Relaxed structures from a DFT study of interstitial Zn at the 90° Shockley partial in Si (Fd-3m)

They can include metastable forms and reference structures, such as a clean host or a free molecule. Learned potentials proposed many of the starting structures, and made any amorphous part.

The defect in the dipole's cell (Si576Zn, charge +2), relaxed in r2SCAN:
577
Lattice="18.8433 -18.9121 -0.0004 21.0148 18.9121 -0.0003 0 0 15.3992" pbc="T T T"
Si 16.453 -12.99 0.031
Si 23.088 -12.981 0.039
Si 18.67 -12.203 0.03
Si 25.262 -12.14 0.038
Si 11.928 -9.846 0.022
Si 7.476 -6.648 0.042
Si 9.707 -5.786 0.039
Si 35.907 0.438 0.001
Si 30.665 3.456 0.016
Si 30.695 5.85 0.017
Si 32.937 6.666 0.024
Si 26.251 9.065 -0.001
Si 28.488 9.867 0.026
Si 15.19 12.148 0.038
Si 21.767 12.198 0.021
Si 17.383 12.925 -0.001
Si 23.978 12.996 0.035
Si 21.01 -16.149 0.081
Si 16.554 -15.348 0.068
Si 9.699 -3.37 0.06
Si 31.934 -2.869 0.131
Si 5.078 -2.746 0.093
Si 38.091 -0.412 0.082
Si 35.352 2.754 0.067
Si 8.642 2.899 0.124
Si 4.343 3.576 0.09
Si 23.886 15.356 0.069
Si 19.471 16.133 0.051
Si 4.743 -0.392 0.243
Si 2.487 0.405 0.161
Si 9.088 0.621 0.523
Si 32.471 -0.63 0.63
Si 11.356 0.627 1.421
Si 34.715 -0.669 1.661
Si 15.739 -0.4 1.694
Si 24.66 0.409 1.73
Si 19.894 -3.552 1.837
Si 13.149 -3.476 1.821
Si 26.468 -3.546 1.849
Si 15.449 -2.745 1.822
Si 22.131 -2.742 1.835
Si 22.399 -0.392 1.774
Si 28.908 -0.435 1.76
Si 18 0.39 1.764
Si 18.276 2.738 1.823
Si 24.95 2.755 1.843
Si 11.77 2.909 1.783
Si 20.511 3.544 1.839
Si 13.984 3.593 1.807
Si 14.048 5.932 1.848
Si 15.271 -12.26 1.945
Si 15.269 -9.873 1.918
Si 21.951 -9.84 1.918
Si 28.519 -9.795 1.874
Si 17.507 -9.079 1.912
Si 10.81 -9.025 1.948
Si 24.15 -9.025 1.914
Si 30.737 -6.784 1.874
Si 17.549 -6.71 1.875
Si 24.178 -6.678 1.881
Si 13.085 -5.856 1.874
Si 19.784 -5.914 1.872
Si 26.389 -5.892 1.869
Si 35.105 -2.954 1.949
Si 28.686 -2.788 1.868
Si 27.24 3.505 1.851
Si 20.625 5.901 1.873
Si 27.32 5.882 1.892
Si 16.256 6.691 1.872
Si 22.855 6.698 1.884
Si 9.682 6.8 1.863
Si 16.285 9.033 1.913
Si 22.898 9.06 1.916
Si 11.9 9.809 1.873
Si 18.484 9.831 1.915
Si 25.127 9.85 1.928
Si 18.461 12.181 1.948
Si 17.694 -16.15 1.993
Si 19.893 -15.35 1.998
Si 19.784 -12.995 1.958
Si 21.984 -12.195 1.958
Si 10.828 -6.62 1.951
Si 32.931 -6.044 1.99
Si 6.322 -5.883 1.973
Si 32.919 -3.724 2.049
Si 6.252 -3.512 2.007
Si 8.472 -2.647 2.02
Si 31.702 2.686 2.011
Si 5.436 2.77 2.026
Si 34.053 3.405 1.965
Si 7.564 3.663 2.036
Si 34.042 5.822 1.951
Si 7.505 5.995 1.967
Si 29.577 6.647 1.954
Si 29.602 9.047 1.952
Si 25.112 12.219 1.957
Si 20.656 12.979 1.953
Si 20.563 15.331 1.98
Si 22.751 16.144 2.002
Si 1.427 -0.41 2.087
Si 39.033 0.405 2.053
Si 5.807 0.423 2.192
Si 31.086 0.389 2.225
Si 8.087 -0.311 2.382
Si 12.373 -0.306 3.416
Zn 33.232 -0.62 3.587
Si 14.666 0.402 3.595
Si 27.79 0.396 3.628
Si 12.028 -2.648 3.737
Si 19.073 -0.407 3.696
Si 25.579 -0.397 3.711
Si 21.326 0.405 3.708
Si 14.99 2.746 3.724
Si 10.769 3.759 3.734
Si 18.623 -9.862 3.84
Si 25.226 -9.82 3.843
Si 14.161 -9.059 3.839
Si 20.841 -9.064 3.836
Si 27.425 -9.044 3.802
Si 14.195 -6.675 3.801
Si 20.873 -6.705 3.802
Si 27.428 -6.72 3.792
Si 29.654 -6.045 3.795
Si 16.45 -5.91 3.794
Si 23.088 -5.9 3.8
Si 29.649 -3.732 3.776
Si 16.55 -3.546 3.753
Si 23.181 -3.546 3.768
Si 18.811 -2.758 3.758
Si 25.399 -2.75 3.762
Si 28.298 2.714 3.82
Si 21.593 2.755 3.763
Si 17.213 3.531 3.752
Si 23.849 3.552 3.773
Si 17.32 5.886 3.793
Si 23.96 5.913 3.807
Si 10.775 6.064 3.776
Si 12.993 6.739 3.777
Si 19.535 6.686 3.803
Si 26.21 6.689 3.822
Si 19.576 9.042 3.837
Si 12.998 9.06 3.801
Si 15.203 9.808 3.85
Si 21.788 9.841 3.846
Si 21.005 -16.153 3.931
Si 16.513 -15.386 3.896
Si 16.423 -13.018 3.873
Si 23.081 -12.99 3.888
Si 18.648 -12.225 3.873
Si 25.254 -12.155 3.886
Si 11.923 -9.858 3.867
Si 7.478 -6.651 3.893
Si 9.709 -5.787 3.889
Si 9.701 -3.371 3.909
Si 5.077 -2.748 3.943
Si 37.89 -0.459 3.92
Si 35.56 0.359 3.889
Si 35.286 2.727 3.884
Si 4.338 3.57 3.939
Si 30.675 5.84 3.913
Si 32.925 6.648 3.881
Si 26.25 9.066 3.851
Si 28.489 9.865 3.88
Si 15.183 12.137 3.91
Si 21.765 12.2 3.878
Si 17.358 12.956 3.886
Si 23.977 12.994 3.887
Si 17.288 15.303 3.941
Si 23.884 15.352 3.922
Si 19.453 16.119 3.915
Si 31.803 -2.871 3.995
Si 2.488 0.403 4.013
Si 8.644 2.899 3.973
Si 30.626 3.441 3.958
Si 4.745 -0.394 4.094
Si 9.093 0.621 4.372
Si 31.015 -0.605 4.462
Si 11.36 0.628 5.27
Si 28.802 -0.645 5.431
Si 15.741 -0.4 5.546
Si 18.002 0.387 5.617
Si 24.577 0.426 5.648
Si 11.77 2.91 5.633
Si 28.518 -9.796 5.725
Si 30.736 -6.788 5.732
Si 17.554 -6.701 5.725
Si 24.146 -6.712 5.73
Si 26.352 -5.952 5.716
Si 13.087 -5.859 5.723
Si 19.787 -5.91 5.724
Si 19.891 -3.552 5.691
Si 26.389 -3.622 5.69
Si 13.151 -3.477 5.67
Si 28.607 -2.95 5.693
Si 15.451 -2.746 5.672
Si 22.124 -2.743 5.693
Si 22.348 -0.391 5.658
Si 18.277 2.736 5.675
Si 24.923 2.766 5.713
Si 20.511 3.542 5.693
Si 27.208 3.53 5.742
Si 13.984 3.594 5.656
Si 14.047 5.933 5.699
Si 20.626 5.9 5.724
Si 16.256 6.688 5.724
Si 22.855 6.697 5.737
Si 9.683 6.8 5.713
Si 11.902 9.807 5.726
Si 17.665 -16.156 5.829
Si 19.871 -15.361 5.839
Si 13.076 -13.027 5.805
Si 19.769 -13.006 5.804
Si 15.304 -12.222 5.797
Si 21.97 -12.21 5.804
Si 21.934 -9.857 5.766
Si 15.286 -9.849 5.767
Si 17.519 -9.066 5.761
Si 24.131 -9.052 5.763
Si 10.811 -9.029 5.798
Si 10.83 -6.623 5.8
Si 32.914 -5.989 5.823
Si 6.324 -5.884 5.823
Si 34.15 3.506 5.832
Si 27.309 5.899 5.76
Si 7.505 5.995 5.817
Si 29.568 6.656 5.83
Si 16.285 9.029 5.768
Si 22.9 9.059 5.767
Si 29.6 9.053 5.813
Si 18.482 9.83 5.767
Si 25.128 9.85 5.78
Si 18.456 12.181 5.806
Si 25.114 12.219 5.807
Si 20.648 12.989 5.806
Si 20.555 15.345 5.849
Si 22.745 16.148 5.848
Si 32.861 -3.652 5.916
Si 6.255 -3.513 5.855
Si 34.995 -2.787 5.854
Si 8.474 -2.648 5.868
Si 1.374 -0.412 5.896
Si 38.945 0.393 5.864
Si 31.913 2.682 5.871
Si 5.438 2.77 5.873
Si 7.566 3.664 5.884
Si 34.555 -0.44 5.968
Si 5.816 0.425 6.036
Si 8.093 -0.311 6.23
Si 32.245 0.34 6.244
Si 12.375 -0.306 7.267
Si 27.965 0.341 7.42
Si 14.667 0.403 7.447
Si 25.69 -0.403 7.516
Si 27.42 -6.735 7.646
Si 29.64 -6.059 7.649
Si 16.452 -5.909 7.646
Si 29.646 -3.754 7.639
Si 16.549 -3.546 7.605
Si 23.19 -3.541 7.621
Si 18.81 -2.759 7.614
Si 25.411 -2.75 7.614
Si 12.03 -2.648 7.586
Si 19.058 -0.407 7.562
Si 21.301 0.407 7.587
Si 14.989 2.747 7.575
Si 28.365 2.681 7.63
Si 21.586 2.755 7.622
Si 17.212 3.528 7.603
Si 23.839 3.558 7.641
Si 10.769 3.76 7.584
Si 17.32 5.882 7.643
Si 10.775 6.066 7.627
Si 12.994 6.74 7.629
Si 16.448 -12.992 7.727
Si 23.076 -12.994 7.735
Si 18.665 -12.207 7.725
Si 25.25 -12.161 7.735
Si 11.927 -9.852 7.72
Si 18.633 -9.847 7.691
Si 25.22 -9.828 7.693
Si 14.167 -9.054 7.689
Si 20.848 -9.056 7.688
Si 27.419 -9.054 7.654
Si 14.197 -6.672 7.653
Si 20.878 -6.698 7.654
Si 7.479 -6.647 7.745
Si 23.093 -5.896 7.653
Si 9.711 -5.788 7.737
Si 30.705 5.804 7.75
Si 23.956 5.918 7.665
Si 19.534 6.684 7.652
Si 26.204 6.698 7.685
Si 32.94 6.659 7.733
Si 19.577 9.04 7.685
Si 12.999 9.061 7.653
Si 26.25 9.073 7.707
Si 15.197 9.829 7.69
Si 21.788 9.843 7.694
Si 28.489 9.87 7.736
Si 15.172 12.165 7.74
Si 21.766 12.201 7.723
Si 17.348 12.986 7.724
Si 23.977 12.999 7.733
Si 20.997 -16.154 7.77
Si 16.547 -15.352 7.757
Si 9.703 -3.372 7.758
Si 5.079 -2.745 7.786
Si 37.934 -0.406 7.822
Si 2.47 0.401 7.826
Si 35.344 2.767 7.765
Si 8.643 2.9 7.823
Si 30.704 3.385 7.784
Si 4.332 3.566 7.783
Si 17.26 15.34 7.774
Si 23.887 15.358 7.766
Si 19.431 16.152 7.77
Si 31.771 -2.881 7.851
Si 4.734 -0.392 7.919
Si 35.675 0.414 7.855
Si 9.096 0.623 8.219
Si 31.304 -0.611 8.286
Si 11.36 0.629 9.12
Si 29.052 -0.615 9.22
Si 15.735 -0.4 9.402
Si 26.43 -3.59 9.544
Si 13.15 -3.476 9.521
Si 19.9 -3.547 9.543
Si 28.643 -2.9 9.538
Si 15.449 -2.746 9.524
Si 22.137 -2.74 9.546
Si 22.402 -0.391 9.495
Si 17.994 0.388 9.48
Si 24.66 0.408 9.47
Si 18.271 2.736 9.529
Si 24.958 2.755 9.55
Si 11.77 2.912 9.484
Si 20.504 3.542 9.547
Si 13.983 3.598 9.508
Si 15.317 -12.209 9.649
Si 15.294 -9.839 9.619
Si 21.946 -9.845 9.618
Si 28.518 -9.797 9.577
Si 17.526 -9.057 9.612
Si 10.814 -9.025 9.648
Si 24.142 -9.039 9.614
Si 30.74 -6.786 9.584
Si 17.56 -6.695 9.577
Si 24.164 -6.696 9.582
Si 13.087 -5.857 9.573
Si 19.793 -5.905 9.576
Si 26.37 -5.927 9.568
Si 27.256 3.5 9.564
Si 14.045 5.938 9.552
Si 20.623 5.898 9.574
Si 27.328 5.878 9.596
Si 16.254 6.694 9.568
Si 22.851 6.701 9.589
Si 9.681 6.799 9.564
Si 16.283 9.037 9.605
Si 22.898 9.062 9.616
Si 11.902 9.81 9.579
Si 18.481 9.838 9.608
Si 25.125 9.858 9.63
Si 18.457 12.191 9.637
Si 20.653 12.992 9.648
Si 17.699 -16.14 9.685
Si 19.895 -15.346 9.692
Si 13.088 -13.011 9.661
Si 19.786 -12.991 9.655
Si 21.984 -12.198 9.655
Si 10.83 -6.62 9.651
Si 32.921 -5.987 9.673
Si 6.322 -5.876 9.67
Si 6.255 -3.506 9.701
Si 35.003 -2.772 9.701
Si 8.475 -2.646 9.716
Si 39.057 0.416 9.713
Si 31.957 2.657 9.734
Si 5.431 2.77 9.72
Si 34.174 3.53 9.688
Si 7.561 3.663 9.733
Si 7.502 5.994 9.667
Si 29.589 6.635 9.665
Si 29.608 9.041 9.656
Si 25.113 12.225 9.655
Si 20.562 15.346 9.679
Si 22.752 16.15 9.693
Si 32.87 -3.655 9.751
Si 1.438 -0.402 9.751
Si 34.627 -0.425 9.808
Si 5.806 0.424 9.872
Si 8.087 -0.309 10.071
Si 32.358 0.324 10.126
Si 12.367 -0.306 11.118
Si 28.074 0.331 11.223
Si 14.658 0.403 11.298
Si 12.027 -2.648 11.437
Si 19.084 -0.406 11.408
Si 25.775 -0.394 11.356
Si 21.342 0.403 11.428
Si 14.986 2.746 11.425
Si 10.767 3.761 11.434
Si 18.643 -9.838 11.542
Si 25.228 -9.819 11.544
Si 14.171 -9.048 11.54
Si 20.858 -9.046 11.539
Si 27.425 -9.042 11.505
Si 14.2 -6.668 11.504
Si 20.891 -6.689 11.506
Si 27.434 -6.721 11.496
Si 29.653 -6.038 11.5
Si 16.455 -5.904 11.497
Si 23.107 -5.884 11.504
Si 29.669 -3.732 11.483
Si 16.553 -3.542 11.456
Si 23.212 -3.528 11.473
Si 18.816 -2.756 11.464
Si 25.437 -2.735 11.464
Si 28.396 2.676 11.474
Si 21.597 2.754 11.465
Si 17.208 3.533 11.454
Si 23.853 3.549 11.474
Si 17.317 5.889 11.49
Si 23.961 5.912 11.506
Si 10.774 6.067 11.479
Si 12.991 6.748 11.483
Si 19.533 6.684 11.498
Si 26.21 6.69 11.518
Si 19.578 9.038 11.524
Si 12.997 9.072 11.51
Si 26.251 9.069 11.548
Si 15.203 9.82 11.536
Si 21.788 9.844 11.542
Si 21.008 -16.148 11.627
Si 16.569 -15.337 11.608
Si 16.464 -12.98 11.577
Si 23.083 -12.987 11.588
Si 18.678 -12.196 11.576
Si 25.255 -12.153 11.587
Si 11.931 -9.844 11.572
Si 7.476 -6.644 11.589
Si 9.708 -5.785 11.587
Si 9.699 -3.37 11.608
Si 5.082 -2.744 11.637
Si 38.032 -0.4 11.64
Si 35.814 0.427 11.615
Si 35.378 2.769 11.607
Si 30.733 3.385 11.627
Si 4.34 3.573 11.638
Si 30.718 5.806 11.599
Si 32.949 6.67 11.584
Si 28.488 9.873 11.572
Si 15.19 12.149 11.577
Si 21.769 12.202 11.568
Si 17.364 12.976 11.565
Si 23.979 12.999 11.582
Si 17.289 15.326 11.593
Si 23.891 15.357 11.613
Si 19.457 16.149 11.605
Si 31.806 -2.888 11.702
Si 2.511 0.41 11.684
Si 8.639 2.901 11.672
Si 4.758 -0.389 11.777
Si 9.082 0.622 12.07
Si 31.405 -0.615 12.178
Si 11.35 0.627 12.97
Si 29.135 -0.583 13.077
Si 15.737 -0.399 13.246
Si 22.438 -0.389 13.345
Si 17.998 0.39 13.316
Si 24.714 0.406 13.311
Si 11.766 2.909 13.333
Si 28.523 -9.785 13.428
Si 30.746 -6.751 13.444
Si 17.564 -6.69 13.427
Si 24.178 -6.684 13.433
Si 13.086 -5.856 13.424
Si 19.798 -5.9 13.425
Si 26.386 -5.908 13.419
Si 26.461 -3.571 13.394
Si 13.149 -3.475 13.371
Si 19.908 -3.542 13.392
Si 28.677 -2.857 13.383
Si 15.449 -2.745 13.372
Si 22.147 -2.735 13.394
Si 18.276 2.739 13.374
Si 24.96 2.757 13.391
Si 20.51 3.545 13.39
Si 27.246 3.507 13.387
Si 13.98 3.593 13.356
Si 14.045 5.932 13.398
Si 20.624 5.902 13.422
Si 27.323 5.883 13.435
Si 16.253 6.693 13.42
Si 22.855 6.698 13.433
Si 9.684 6.808 13.417
Si 11.901 9.835 13.437
Si 17.7 -16.14 13.541
Si 19.896 -15.343 13.549
Si 13.103 -13 13.509
Si 19.788 -12.988 13.509
Si 15.328 -12.2 13.499
Si 21.987 -12.193 13.508
Si 15.299 -9.832 13.469
Si 21.952 -9.839 13.47
Si 17.531 -9.052 13.463
Si 10.812 -9.022 13.497
Si 24.149 -9.028 13.465
Si 10.829 -6.618 13.501
Si 32.948 -6.01 13.512
Si 6.322 -5.881 13.521
Si 35.054 -2.788 13.517
Si 34.822 -0.417 13.535
Si 34.2 3.543 13.528
Si 7.506 6 13.519
Si 29.575 6.662 13.49
Si 16.284 9.035 13.457
Si 22.899 9.059 13.463
Si 29.602 9.057 13.495
Si 18.489 9.818 13.451
Si 25.127 9.852 13.477
Si 18.473 12.162 13.47
Si 25.112 12.221 13.505
Si 20.659 12.985 13.496
Si 20.574 15.341 13.52
Si 22.761 16.149 13.542
Si 32.93 -3.688 13.576
Si 6.252 -3.51 13.554
Si 8.471 -2.647 13.569
Si 1.467 -0.4 13.601
Si 39.099 0.421 13.554
Si 31.991 2.684 13.587
Si 5.437 2.773 13.574
Si 7.565 3.667 13.586
Si 5.805 0.426 13.739
Si 8.084 -0.31 13.931
Si 32.631 0.385 13.883
Si 12.368 -0.305 14.965
Si 14.662 0.402 15.144
Si 28.146 0.354 15.091
Si 19.076 -0.405 15.246
Si 25.816 -0.394 15.218
Si 27.467 -6.675 15.348
Si 16.452 -5.907 15.345
Si 16.551 -3.544 15.304
Si 23.217 -3.527 15.322
Si 18.812 -2.756 15.308
Si 25.448 -2.73 15.311
Si 12.026 -2.648 15.287
Si 21.329 0.406 15.254
Si 14.989 2.746 15.272
Si 28.367 2.708 15.306
Si 21.597 2.756 15.312
Si 17.211 3.532 15.301
Si 23.854 3.551 15.319
Si 10.768 3.759 15.284
Si 17.319 5.888 15.34
Si 10.775 6.064 15.327
Si 12.994 6.739 15.328
Si 18.638 -9.843 15.393
Si 25.243 -9.799 15.394
Si 14.166 -9.052 15.39
Si 20.855 -9.048 15.389
Si 27.443 -9.009 15.355
Si 14.198 -6.67 15.354
Si 20.889 -6.69 15.355
Si 23.107 -5.882 15.352
Si 29.685 -5.936 15.36
Si 29.726 -3.59 15.353
Si 23.961 5.913 15.355
Si 19.534 6.687 15.351
Si 26.211 6.687 15.366
Si 19.576 9.043 15.383
Si 13.001 9.06 15.351
Si 15.204 9.816 15.392
Si 21.789 9.84 15.392
Si 17.325 15.257 15.396
